Relaxed structures from a DFT study of a Ga vacancy near the interface of Al2O3 on Ga-terminated GaAs(001)

They can include metastable forms and reference structures, such as a clean host or a free molecule. Learned potentials proposed many of the starting structures, and made any amorphous part.

A periodic cell (Al56As48Ga55H2O95, charge +1), relaxed in r2SCAN:
256
Lattice="11.3358 0 0 0 11.3358 0 -0.0466 0.1965 31.2178" pbc="T T T"
Ga 8.659 8.684 0.133
Ga 8.16 2.729 0.249
O 1.742 4.093 0.239
Ga 2.563 8.815 0.23
Ga 5.79 5.477 0.303
Ga 0.116 11.246 0.302
Ga 5.261 0.455 0.497
Ga 2.842 2.894 0.992
As 9.793 4.285 1.387
As 1.233 7.151 1.476
As 7.036 7.256 1.471
As 4.071 10.049 1.718
As 9.864 10.051 1.727
As 1.3 1.33 1.916
As 6.945 1.462 1.877
As 4.351 4.439 1.952
Ga 8.415 5.728 2.919
Ga 11.178 2.95 3.007
Ga 2.659 5.829 3.038
Ga 5.568 8.583 3.007
Ga 11.247 8.524 3.056
Ga 8.408 0.025 3.197
Ga 5.662 2.956 3.339
Ga 2.731 11.335 3.308
As 9.791 1.545 4.524
As 1.279 4.342 4.462
As 9.791 7.118 4.458
As 4.109 7.213 4.482
As 6.945 9.946 4.539
As 4.147 1.503 4.625
As 7.082 4.425 4.591
As 1.253 9.92 4.605
Ga 11.202 5.733 5.914
Ga 5.521 5.781 5.924
Ga 8.368 8.517 5.93
Ga 5.553 0.056 5.994
Ga 11.179 0.085 5.954
Ga 2.672 2.935 5.958
Ga 8.408 2.928 5.994
Ga 2.705 8.556 5.989
As 1.257 1.505 7.39
As 6.958 1.505 7.39
As 9.808 4.337 7.399
As 4.103 4.355 7.369
As 1.263 7.139 7.384
As 6.92 7.162 7.398
As 4.098 9.995 7.396
As 9.75 9.979 7.363
Ga 2.668 0.07 8.803
Ga 5.503 2.909 8.79
Ga 11.183 2.92 8.829
Ga 8.341 5.719 8.793
Ga 2.681 5.751 8.813
Ga 5.483 8.575 8.818
Ga 11.172 8.572 8.795
Ga 8.331 11.387 8.802
As 4.084 1.481 10.224
As 9.756 1.462 10.221
As 6.908 4.324 10.234
As 1.256 4.356 10.243
As 9.732 7.153 10.217
As 1.258 9.979 10.244
As 6.866 10.006 10.237
As 4.046 7.198 10.271
Ga 8.298 2.843 11.619
Ga 2.669 2.91 11.609
Ga 5.483 5.769 11.637
Ga 8.257 8.539 11.598
Ga 11.167 11.386 11.648
Ga 11.19 5.809 11.669
Ga 5.427 11.38 11.703
Ga 2.618 8.588 11.761
As 9.776 4.272 12.956
As 4.022 4.366 13.01
As 9.685 9.941 12.988
As 1.26 1.494 13.064
As 6.855 1.458 13.094
As 6.814 7.233 13.1
As 1.171 7.234 13.241
As 3.996 10.016 13.261
Ga 8.324 5.699 14.227
Ga 5.388 2.934 14.402
Ga 11.181 2.924 14.445
Ga 8.282 11.289 14.428
Ga 2.667 5.731 14.53
Ga 2.681 0.287 14.664
Ga 5.367 8.556 14.721
Ga 10.946 8.677 14.657
As 6.939 4.334 15.621
As 9.909 1.242 15.733
As 9.674 6.934 15.838
As 1.296 4.226 15.943
As 4.096 1.683 16.078
As 3.855 7.145 16.094
As 7.001 9.917 16.073
As 0.336 10.73 16.19
Ga 8.284 2.764 16.875
Ga 5.575 5.741 17.109
Ga 5.81 0.378 17.227
Ga 0.09 5.881 17.239
Ga 8.104 7.991 17.312
Ga 2.371 2.725 17.663
O 0.832 7.615 17.823
O 7.015 1.746 17.888
O 6.647 7.067 17.993
O 0.063 10.312 17.962
H 5.05 4.654 18.149
O 1.492 1.289 18.292
O 8.791 3.654 18.379
Ga 2.564 8.04 18.503
Al 11.027 8.704 18.63
O 4.818 11.223 18.716
O 9.368 8.075 18.789
O 4.395 8.309 18.767
O 11.306 5.058 18.886
O 2.832 3.99 18.997
O 2.366 9.86 19.285
Al 1.26 11.332 19.427
Al 7.583 2.433 19.494
Al 10.078 3.863 19.638
Al 5.9 7.592 19.605
Al 4.159 9.78 19.814
Al 4.435 4.117 20.045
Al 5.243 0.847 20.104
O 6.482 3.792 20.076
Al 1.432 4.721 20.068
O 2.08 6.84 20.1
O 6.955 0.791 20.312
O 9.172 2.345 20.3
O 5.008 6.038 20.286
O 0.377 3.2 20.4
O 7.416 6.917 20.425
O -0.013 8.633 20.41
O 6.138 9.329 20.41
O 10.912 11.269 20.495
Al 8.94 7.723 20.551
O 4.369 2.293 20.667
O 9.144 4.95 20.807
Al 7.321 5.198 20.819
O 1.904 0.821 21.034
Al 3.576 6.707 21.117
O 8.793 9.398 21.057
O 3.931 8.466 21.225
Al 7.387 10.529 21.176
O 4.354 11.061 21.189
Al 9.822 1.119 21.256
O 3.077 4.774 21.257
Al 0.687 7.208 21.287
O 0.44 5.455 21.491
Al 10.466 9.851 21.48
Al 0.978 2.176 21.651
Al 3.438 1.214 21.835
O 9.974 7.195 22.004
O 8.659 0.25 22.164
Al 10.123 5.313 22.308
Al 5.112 9.296 22.299
O 6.862 5.217 22.532
O 10.853 1.751 22.571
O 2.253 2.754 22.772
O 6.553 10.356 22.819
O 1.16 7.755 22.912
Al 3.055 4.505 23.022
O 3.628 6.58 22.951
O 6.131 7.881 23.035
O 6.768 2.122 23.242
O 9.146 3.857 23.246
O 10.87 9.761 23.196
Al 5.49 6.189 23.342
O 4.069 0.885 23.463
Al 7.353 3.8 23.498
O 4.703 4.389 23.602
O 3.839 9.439 23.639
Al 7.75 0.346 23.716
Al 10.747 7.642 23.751
Al 2.722 7.978 23.789
Al 9.931 2.434 23.937
O 10.766 5.838 23.941
Al 7.239 8.842 24.099
O 1.578 0.717 24.269
Al 5.434 1.637 24.27
Al 0.451 10.698 24.41
O 2.088 4.451 24.525
O 8.351 10.184 24.514
Al 3.161 10.929 24.463
Al 1.622 2.586 24.6
O 8.833 7.798 24.658
O 8.845 1.397 24.799
O 11.234 3.09 24.895
O 1.831 9.698 24.955
O 6.906 4.229 25.131
O 5.382 6.293 25.088
O 6.509 0.49 25.187
Al 10.924 4.811 25.336
Al 5.092 4.464 25.413
O 2.365 7.2 25.437
O 4.775 2.66 25.52
O 11.092 8.205 25.482
Al 9.561 9.382 25.485
O 6.199 8.966 25.624
O 10.691 10.78 25.783
O 4.057 11.417 25.946
Al 2.292 5.477 25.987
Al 1.389 8.493 26.196
O 9.448 5.15 26.266
Al 7.862 1.15 26.391
O 2.098 2.329 26.362
Al 5.914 7.349 26.355
Al 5.712 10.532 26.374
Al 9.01 7.095 26.474
Al 3.777 1.759 26.606
O 3.796 4.874 26.613
Al 7.673 4.574 26.706
O 0.669 5.236 26.69
O 7.397 6.515 26.833
O 7.973 2.78 27.005
O 8.935 8.914 27.064
Al 10.598 11.098 27.517
O 4.645 7.244 27.57
O 6.735 11.504 27.601
O 6.075 4.534 27.745
O 2.13 9.04 27.719
O 9.137 0.695 27.764
Al 0.912 2.312 27.751
O 4.878 9.84 27.846
O 10.023 6.927 27.948
O 0.752 0.567 27.995
O 10.717 3.175 27.953
Al 10.463 5.181 28.051
O 4.391 1.691 28.233
Al 4.525 5.541 28.234
Al 9.058 2.651 28.4
Al 3.777 8.546 28.38
O 11.05 9.707 28.481
O 8.644 4.526 28.677
Al 9.701 8.551 28.74
Al 4.854 11.316 28.774
Al 1.459 10.36 28.906
O 1.89 2.844 29.112
O 3.039 5.393 29.077
Al 7.717 11.458 29.21
Al 6.967 4.856 29.251
O 3.053 11.293 29.284
Al 3.16 1.722 29.536
O 0.115 5.34 29.565
O 5.689 6.016 29.705
O 8.451 9.841 29.684
O 8.313 1.85 29.85
Al 1.735 4.582 29.782
O 3.503 8.487 30.054
O 6.031 11.448 30.088
H 10.769 0.944 30.376
O 9.784 7.713 30.439
O 1.181 10.151 30.691
O 6.916 4.213 30.885
O 3.934 1.961 31.073
Ga 10.856 6.244 31.125

A periodic cell (Al56As48Ga55H2O95, charge -1), relaxed in r2SCAN:
256
Lattice="11.3358 0 0 0 11.3358 0 -0.0466 0.1965 31.2178" pbc="T T T"
Ga 8.669 8.679 0.133
O 1.733 4.073 0.226
Ga 2.569 8.811 0.224
Ga 8.164 2.727 0.252
Ga 5.796 5.481 0.302
Ga 0.126 11.246 0.303
Ga 5.262 0.451 0.491
Ga 2.842 2.888 0.989
As 9.798 4.283 1.387
As 1.238 7.148 1.473
As 7.042 7.257 1.475
As 4.076 10.045 1.714
As 9.871 10.052 1.727
As 1.303 1.327 1.924
As 6.944 1.46 1.875
As 4.349 4.438 1.946
Ga 8.42 5.728 2.931
Ga 11.178 2.948 3.023
Ga 5.572 8.585 3.021
Ga 2.663 5.83 3.051
Ga 11.253 8.522 3.063
Ga 8.411 0.028 3.206
Ga 5.659 2.956 3.344
Ga 2.737 11.33 3.316
As 9.785 1.551 4.537
As 1.278 4.345 4.471
As 9.795 7.12 4.464
As 4.108 7.218 4.492
As 6.947 9.952 4.548
As 4.148 1.502 4.63
As 7.078 4.428 4.594
As 1.259 9.916 4.612
Ga 11.201 5.737 5.94
Ga 5.52 5.785 5.945
Ga 8.374 8.524 5.947
Ga 5.553 0.064 6.019
Ga 11.182 0.084 5.967
Ga 2.67 2.932 5.976
Ga 8.399 2.939 6.021
Ga 2.707 8.558 6.022
As 1.255 1.5 7.397
As 6.947 1.517 7.413
As 4.098 4.356 7.376
As 9.8 4.35 7.42
As 1.26 7.142 7.407
As 6.924 7.172 7.403
As 4.101 10.004 7.419
As 9.755 9.988 7.374
Ga 2.663 0.076 8.846
Ga 8.339 0.068 8.828
Ga 5.48 2.917 8.836
Ga 11.17 2.907 8.847
Ga 2.673 5.738 8.845
Ga 8.338 5.747 8.835
Ga 5.502 8.588 8.848
Ga 11.175 8.588 8.834
As 6.903 4.336 10.248
As 4.052 1.502 10.27
As 9.755 1.466 10.252
As 1.24 4.325 10.252
As 4.054 7.196 10.261
As 9.721 7.196 10.253
As 1.253 9.993 10.28
As 6.885 10.033 10.254
Ga 2.581 2.871 11.711
Ga 8.288 2.858 11.658
Ga 5.478 5.783 11.664
Ga 11.165 5.78 11.659
Ga 8.296 8.634 11.688
Ga 5.441 11.405 11.727
Ga 11.167 11.407 11.726
Ga 2.648 8.585 11.773
As 9.763 4.282 12.982
As 4.001 4.364 13.007
As 6.872 1.464 13.122
As 6.823 7.269 13.098
As 9.736 9.995 13.127
As 1.209 1.454 13.21
As 1.195 7.166 13.168
As 4.021 10.036 13.227
Ga 8.303 5.724 14.247
Ga 5.348 2.924 14.402
Ga 2.645 5.722 14.542
Ga 8.395 0.134 14.58
Ga 11.023 2.871 14.568
Ga 5.399 8.633 14.708
Ga 11.165 8.64 14.673
Ga 2.555 11.344 14.822
As 6.741 4.507 15.59
As 9.702 6.96 15.81
As 1.281 4.212 15.928
As 4.044 1.615 16.005
As 9.73 1.494 16.086
As 3.789 7.258 16.07
As 7.03 9.975 16.077
As 0.425 10.622 16.086
Ga 8.06 2.996 16.833
Ga 5.489 5.889 17.101
Ga 5.772 0.414 17.208
Ga 0.071 5.849 17.217
Ga 8.139 8.036 17.284
Ga 2.408 2.704 17.616
O 0.844 7.533 17.843
O 6.834 1.859 17.919
O 6.681 7.117 17.984
O 0.222 10.229 17.979
H 5.011 4.819 18.182
O 1.569 1.276 18.301
O 8.632 3.748 18.44
Ga 2.622 8.035 18.351
Al 11.077 8.665 18.621
O 4.827 11.162 18.709
O 9.398 8.091 18.783
O 4.437 8.249 18.809
O 11.271 5.027 18.873
O 2.848 3.959 18.988
O 2.416 9.804 19.258
Al 1.268 11.255 19.321
Al 7.558 2.469 19.463
Al 10.027 3.862 19.611
Al 5.962 7.588 19.611
Al 4.163 9.736 19.809
Al 4.448 4.062 20.048
Al 1.428 4.7 20.03
Al 5.268 0.81 20.066
O 6.428 3.783 20.131
O 2.11 6.785 20.084
O 9.169 2.319 20.244
O 6.976 0.759 20.303
O 0.371 3.187 20.39
O 5.1 6.058 20.366
O 7.474 6.917 20.416
O 0 8.595 20.421
Al 8.99 7.727 20.539
O 6.152 9.299 20.458
O 10.911 11.249 20.476
O 4.371 2.236 20.65
O 9.131 4.92 20.837
Al 7.295 5.209 20.815
O 1.909 0.761 21.031
Al 3.608 6.699 21.084
O 8.814 9.393 21.073
Al 9.824 1.106 21.215
O 3.125 4.744 21.24
Al 7.408 10.523 21.177
O 4.391 11.022 21.19
Al 0.755 7.185 21.259
O 3.899 8.465 21.256
O 0.453 5.445 21.483
Al 10.496 9.839 21.465
Al 0.989 2.138 21.608
Al 3.45 1.153 21.798
O 9.969 7.183 22.024
O 8.67 0.26 22.167
Al 10.134 5.311 22.294
Al 5.122 9.305 22.271
O 10.857 1.733 22.547
O 6.884 5.224 22.549
O 2.237 2.745 22.757
O 6.572 10.352 22.833
O 3.639 6.553 22.937
O 1.182 7.743 22.9
Al 3.064 4.48 22.993
O 6.131 7.883 23.034
O 6.781 2.121 23.244
O 10.88 9.744 23.193
O 9.157 3.849 23.269
Al 5.496 6.187 23.311
O 4.068 0.877 23.451
Al 7.368 3.8 23.496
O 4.711 4.364 23.588
O 3.858 9.435 23.649
Al 7.758 0.343 23.708
Al 10.776 7.632 23.719
Al 2.757 7.959 23.75
Al 9.943 2.412 23.913
O 10.782 5.829 23.939
Al 7.239 8.849 24.084
Al 5.434 1.638 24.248
O 1.58 0.711 24.267
Al 0.455 10.694 24.399
O 2.104 4.437 24.51
O 8.356 10.185 24.524
Al 3.164 10.922 24.453
Al 1.625 2.578 24.567
O 8.821 7.793 24.67
O 8.854 1.391 24.802
O 11.24 3.071 24.887
O 1.834 9.705 24.954
O 6.904 4.216 25.134
O 5.384 6.282 25.068
O 6.508 0.491 25.185
Al 10.921 4.792 25.321
Al 5.087 4.457 25.383
O 2.381 7.194 25.415
O 4.778 2.651 25.511
O 11.1 8.191 25.467
Al 9.569 9.366 25.471
O 6.203 8.961 25.622
O 10.697 10.767 25.777
O 4.057 11.41 25.943
Al 2.299 5.468 25.959
Al 1.401 8.484 26.168
O 2.101 2.323 26.347
O 9.45 5.135 26.267
Al 5.915 7.339 26.334
Al 7.865 1.145 26.379
Al 5.712 10.528 26.358
Al 9.008 7.089 26.461
Al 3.777 1.753 26.591
O 3.803 4.871 26.604
Al 7.67 4.563 26.701
O 0.675 5.223 26.674
O 7.396 6.506 26.831
O 7.975 2.772 27.01
O 8.949 8.913 27.062
Al 10.596 11.083 27.507
O 4.651 7.236 27.561
O 6.729 11.501 27.6
Al 0.915 2.301 27.729
O 2.132 9.029 27.704
O 9.135 0.681 27.764
O 6.084 4.523 27.76
O 4.882 9.834 27.838
O 10.721 3.164 27.946
O 10.023 6.918 27.938
O 0.751 0.557 27.984
Al 10.47 5.174 28.035
O 4.394 1.692 28.22
Al 4.539 5.532 28.225
Al 9.063 2.646 28.4
Al 3.78 8.541 28.366
O 11.055 9.701 28.485
O 8.657 4.519 28.685
Al 9.707 8.541 28.732
Al 4.87 11.319 28.753
Al 1.465 10.353 28.894
O 1.89 2.832 29.096
O 3.07 5.362 29.091
Al 7.724 11.453 29.202
Al 6.981 4.86 29.255
O 3.061 11.287 29.265
Al 3.163 1.714 29.522
O 0.129 5.338 29.549
O 5.709 6.028 29.703
O 8.453 9.835 29.682
O 8.32 1.843 29.849
Al 1.743 4.566 29.77
O 3.495 8.478 30.039
O 6.035 11.448 30.081
H 10.78 0.944 30.375
O 9.79 7.705 30.431
O 1.192 10.155 30.683
O 6.92 4.21 30.885
O 3.931 1.953 31.064
Ga 10.866 6.234 31.118

A periodic cell (Al56As48Ga55H2O95, charge +1), relaxed in r2SCAN:
256
Lattice="11.3358 0 0 0 11.3358 0 -0.0466 0.1965 31.2178" pbc="T T T"
Ga 8.661 8.677 0.149
O 1.744 4.082 0.248
Ga 2.569 8.804 0.24
Ga 8.163 2.725 0.261
Ga 5.791 5.471 0.316
Ga 0.118 11.236 0.31
Ga 5.263 0.447 0.509
Ga 2.845 2.884 1.003
As 9.8 4.274 1.39
As 1.244 7.137 1.479
As 7.042 7.245 1.479
As 4.08 10.034 1.721
As 9.873 10.041 1.737
As 1.304 1.315 1.921
As 6.954 1.448 1.882
As 4.357 4.426 1.96
Ga 8.424 5.714 2.922
Ga 11.183 2.935 3.011
Ga 2.666 5.815 3.045
Ga 5.576 8.569 3.014
Ga 11.26 8.508 3.057
Ga 8.417 11.348 3.205
Ga 5.669 2.939 3.342
Ga 2.737 11.315 3.308
As 9.801 1.53 4.53
As 1.288 4.323 4.461
As 9.806 7.102 4.451
As 4.119 7.196 4.485
As 6.955 9.929 4.541
As 4.155 1.478 4.615
As 7.093 4.408 4.588
As 1.268 9.894 4.607
Ga 11.192 0.059 5.947
Ga 2.682 2.905 5.946
Ga 11.212 5.717 5.91
Ga 5.534 5.761 5.92
Ga 8.389 8.499 5.921
Ga 5.558 0.038 5.989
Ga 8.415 2.914 5.997
Ga 2.72 8.532 6.001
As 4.121 4.316 7.347
As 1.277 1.469 7.377
As 6.956 1.488 7.38
As 9.821 4.327 7.392
As 1.277 7.109 7.387
As 6.95 7.138 7.379
As 4.12 9.972 7.4
As 9.765 9.96 7.357
Ga 5.511 2.887 8.797
Ga 11.193 2.883 8.794
Ga 2.696 5.688 8.791
Ga 8.355 5.705 8.797
Ga 5.533 8.553 8.799
Ga 11.192 8.556 8.792
Ga 2.683 11.376 8.809
Ga 8.333 11.371 8.78
As 4.102 1.453 10.234
As 9.731 1.471 10.181
As 1.281 4.268 10.217
As 6.928 4.298 10.236
As 4.113 7.119 10.193
As 9.746 7.145 10.214
As 1.267 9.961 10.243
As 6.902 9.99 10.235
Ga 11.131 0.083 11.595
Ga 8.299 2.828 11.648
Ga 5.516 5.734 11.648
Ga 11.193 5.717 11.584
Ga 2.713 8.502 11.635
Ga 8.3 8.552 11.628
Ga 2.663 2.832 11.652
Ga 5.472 11.369 11.703
As 4.055 4.303 13.006
As 9.786 4.271 12.968
As 1.27 7.089 13.043
As 9.748 9.964 13.011
As 1.218 1.413 13.09
As 6.848 7.229 13.097
As 4.047 9.928 13.149
As 6.897 1.422 13.152
Ga 8.413 5.784 14.265
Ga 0.118 8.818 14.363
Ga 2.048 10.776 14.378
Ga 5.341 2.855 14.46
Ga 11.161 2.901 14.452
Ga 2.715 5.712 14.486
Ga 8.346 11.26 14.514
Ga 5.389 8.56 14.701
As 6.875 4.431 15.565
As 9.841 7.174 15.74
As 3.917 1.444 15.937
As 9.793 1.433 15.898
As 1.271 4.284 15.914
As 3.823 7.182 16.08
As 6.973 9.952 16.11
As 0.525 0.245 16.906
Ga 8.133 2.93 16.892
Ga 5.563 5.806 17.083
Ga 5.725 0.449 17.218
Ga 0.052 5.953 17.217
Ga 8.145 8.029 17.273
Ga 2.562 2.86 17.487
O 0.825 7.691 17.847
O 6.919 1.824 17.915
O 6.67 7.113 17.97
H 5.059 4.718 18.145
O 1.285 1.203 18.242
O 11.301 10.427 18.19
O 8.704 3.731 18.433
Ga 2.573 8.052 18.469
Al 11.011 8.738 18.674
O 4.791 11.24 18.739
O 9.368 8.084 18.807
O 4.389 8.333 18.776
O 11.287 5.09 18.863
O 2.841 3.956 18.981
O 2.355 9.885 19.322
Al 7.564 2.457 19.503
Al 10.053 3.896 19.628
Al 5.909 7.608 19.585
Al 1.198 11.253 19.625
Al 4.155 9.796 19.833
Al 1.422 4.745 20.041
Al 5.238 0.861 20.117
O 6.454 3.806 20.116
Al 4.455 4.125 20.057
O 2.066 6.839 20.094
O 6.952 0.802 20.332
O 9.184 2.329 20.264
O 5.004 6.064 20.282
O 0.377 3.214 20.361
O 7.409 6.925 20.423
O 6.116 9.341 20.43
O -0.02 8.668 20.455
Al 8.929 7.731 20.556
O 10.924 11.279 20.641
O 4.37 2.308 20.685
O 9.135 4.949 20.834
Al 7.314 5.212 20.83
O 1.908 0.889 21.012
Al 3.568 6.724 21.107
O 8.764 9.402 21.079
O 3.075 4.776 21.241
O 3.902 8.484 21.242
Al 7.367 10.542 21.192
O 4.338 11.082 21.211
Al 9.802 1.152 21.301
Al 0.679 7.217 21.297
O 0.431 5.458 21.49
Al 10.416 9.844 21.556
Al 0.965 2.236 21.655
Al 3.439 1.251 21.857
O 9.968 7.206 22.011
O 8.655 0.254 22.194
Al 10.116 5.325 22.324
Al 5.099 9.306 22.31
O 6.86 5.236 22.545
O 10.842 1.824 22.581
O 2.255 2.768 22.773
O 6.54 10.368 22.835
O 3.617 6.575 22.946
O 1.155 7.762 22.923
Al 3.056 4.531 23.018
O 6.119 7.893 23.044
O 6.762 2.133 23.257
O 9.131 3.877 23.272
Al 5.485 6.199 23.347
O 10.841 9.738 23.261
O 4.057 0.901 23.483
Al 7.339 3.815 23.511
O 4.703 4.395 23.604
Al 7.739 0.355 23.74
O 3.826 9.445 23.653
Al 10.742 7.654 23.775
Al 2.72 7.976 23.794
Al 9.921 2.462 23.97
O 10.768 5.848 23.951
Al 7.229 8.849 24.112
O 1.561 0.724 24.263
Al 5.429 1.648 24.286
Al 0.445 10.702 24.448
O 2.092 4.46 24.527
O 8.338 10.192 24.535
Al 3.153 10.935 24.478
Al 1.62 2.599 24.609
O 8.833 7.807 24.667
O 8.843 1.403 24.815
O 11.235 3.107 24.915
O 1.825 9.712 24.986
O 6.896 4.239 25.145
O 5.369 6.302 25.092
O 6.502 0.501 25.202
Al 5.084 4.473 25.42
Al 10.924 4.828 25.353
O 2.366 7.206 25.441
O 4.768 2.67 25.533
O 11.09 8.201 25.511
Al 9.554 9.388 25.5
O 6.191 8.97 25.634
O 10.678 10.787 25.807
Al 2.292 5.483 25.995
O 4.054 11.424 25.958
Al 1.388 8.492 26.214
O 9.445 5.156 26.277
Al 7.86 1.152 26.41
O 2.094 2.33 26.368
Al 5.909 7.352 26.364
Al 5.709 10.537 26.388
Al 9.007 7.101 26.489
Al 3.774 1.764 26.62
O 3.794 4.879 26.623
Al 7.668 4.579 26.719
O 0.671 5.25 26.699
O 7.391 6.519 26.836
O 7.972 2.785 27.014
O 8.93 8.915 27.077
Al 10.594 11.101 27.541
O 4.644 7.244 27.581
O 6.739 11.502 27.61
O 2.13 9.035 27.736
O 9.136 0.701 27.779
Al 0.909 2.312 27.761
O 6.074 4.536 27.758
O 4.874 9.843 27.855
O 0.753 0.566 28.006
O 10.716 3.178 27.962
O 10.015 6.928 27.964
Al 10.457 5.183 28.069
O 4.39 1.689 28.245
Al 4.526 5.543 28.25
Al 9.057 2.652 28.411
Al 3.778 8.544 28.393
O 11.048 9.706 28.495
O 8.643 4.529 28.688
Al 9.697 8.551 28.757
Al 4.847 11.313 28.79
Al 1.458 10.356 28.92
O 1.892 2.844 29.118
O 3.038 5.393 29.087
Al 7.715 11.456 29.225
Al 6.966 4.853 29.265
O 3.049 11.292 29.296
Al 3.158 1.72 29.549
O 0.117 5.339 29.575
O 5.688 6.013 29.718
O 8.451 9.839 29.696
Al 1.736 4.58 29.793
O 8.311 1.849 29.859
O 3.514 8.484 30.065
O 6.031 11.444 30.096
H 10.77 0.929 30.379
O 9.786 7.709 30.451
O 1.184 10.139 30.701
O 6.916 4.207 30.896
O 3.938 1.953 31.083
Ga 10.858 6.241 31.137
